Formula  Space group  Functional  Remark  Energy of mixing ΔE_mix (reference states: In₂Ga₄Te₃S₃ and Al₂Ga₄Te₃S₃, both in space group Cm) [meV per atom]
AlInGa₄Te₃S₃  Cm, #8  PBEsol+D3  doubtful: it includes the strain energy of another functional's geometry  -15.94